r2SCAN+rVV10 run on tetragonal MnSe (manganese(II) selenide) in P4/nmm finished: mean Bader atomic volume of manganese = 14.0 Å³, mean Bader atomic volume of selenium = 32.3 Å³
DFT-r2SCAN run on rhombohedral Sc₅N₄ in R3̄m finished: mean Bader atomic volume of scandium = 10.5 Å³, mean Bader atomic volume of nitrogen = 14.4 Å³
DFT-r2SCAN run on tetragonal Fe₂MnAl in P4/mmm finished: mean Bader atomic volume of iron = 13.8 Å³, mean Bader atomic volume of manganese = 13.9 Å³, mean Bader atomic volume of aluminum = 9.0 Å³
r2SCAN+U run on CdCo3P8O24 in C2 finished: mean Bader atomic volume of cadmium = 13.9 Å³, mean Bader atomic volume of cobalt = 9.2 Å³, mean Bader atomic volume of phosphorus = 2.8 Å³, mean Bader atomic volume of oxygen = 15.5 Å³